First-principles data

## ZrNi5As (P4/mmm), Ga dopant on an As site, substituted fraction x = 1/4
PBEsol results
electronic DOS in a window of about ±0.4 eV centered on the Fermi energy: 0.391 states/eV per atom

## Ta4V2C3 (P3m1), Nb dopant on a Ta site (site 3 of 4), substituted fraction x = 1/16
HSE06 results
electronic DOS in a window of about ±0.4 eV centered on the Fermi energy: 0.272 states/eV per atom

## VRhNi2 (P4/mmm)
r2SCAN results
electronic DOS in a window of about ±0.4 eV centered on the Fermi energy: 1.000 states/eV per atom
arithmetic mean of the Voigt and Reuss shear moduli: 123.5 GPa
modulus of elasticity (Hill average): 318.0 GPa
elastic modulus C11: 363.2 GPa
elastic modulus C12: 206.9 GPa
elastic modulus C13: 186.4 GPa

## Pd5AgSi (P4/mmm)
HISS results
electronic DOS in a window of about ±0.4 eV centered on the Fermi energy: 0.232 states/eV per atom

## WRh5 (P-62m), neutral Rh antisite on the W site, calculated in a cell of 36 atoms
HSE06 results
electronic DOS in a window of about ±0.4 eV centered on the Fermi energy: 0.804 states/eV per atom

## MoIr6Rh (P-6m2), neutral B interstitial, 24-atom cell
PBEsol results
electronic DOS in a window of about ±0.4 eV centered on the Fermi energy: 0.957 states/eV per atom

## Au (C2/m), Pt substituting for Au (site 2 of 2), 1 in 27
r2SCAN+D3(BJ)-ATM results
remark: doubtful
electronic DOS in a window of about ±0.4 eV centered on the Fermi energy: 0.240 states/eV per atom

## Mn6Fe3CoGe6 (P312)
r2SCAN results
electronic DOS in a window of about ±0.4 eV centered on the Fermi energy: 0.516 states/eV per atom
spin polarization near the Fermi level: -39.06 %
max. atomic spin moment ms: 3.380 μ_B

## HfTa2TiO8 (Cm), neutral Ta monovacancy (site 1 of 2), calculated in a cell of 36 atoms
SG4 results
electronic DOS in a window of about ±0.4 eV centered on the Fermi energy: 0.158 states/eV per atom

## ZrTa2 (Fd-3m), neutral Ta vacancy, 24-atom cell
HSE03 results
electronic DOS in a window of about ±0.4 eV centered on the Fermi energy: 1.226 states/eV per atom

## BaInBi4 (F-43m), Mg dopant on an In site, substituted fraction x = 1/4
r2SCAN+SOC results
remark: doubtful
electronic DOS in a window of about ±0.4 eV centered on the Fermi energy: 0.482 states/eV per atom

## Co2Pt5Ni5 (C2/m)
HSE06 results
electronic DOS in a window of about ±0.4 eV centered on the Fermi energy: 0.375 states/eV per atom
spin polarization near the Fermi level: -37.37 %
max. atomic spin moment ms: 2.324 μ_B

## Zr5Ge3 (P63/mcm), Si dopant on a Ge site, substituted fraction x = 1/12
optB88-vdW results
electronic DOS in a window of about ±0.4 eV centered on the Fermi energy: 0.547 states/eV per atom

## Ti4Pd (I4/mmm), W substituting for Ti (next to 1 Pd and 13 Ti), 1 in 20
r2SCAN+SOC results
electronic DOS in a window of about ±0.4 eV centered on the Fermi energy: 1.070 states/eV per atom

## Zr4PtGa (I422), Y dopant on a Zr site, substituted fraction x = 1/16
r2SCAN+SOC results
electronic DOS in a window of about ±0.4 eV centered on the Fermi energy: 1.010 states/eV per atom

## La2Rh4Ge3Si (P-4m2), Au dopant on a Rh site (site 1 of 3), substituted fraction x = 1/16
r2SCAN results
electronic DOS in a window of about ±0.4 eV centered on the Fermi energy: 0.597 states/eV per atom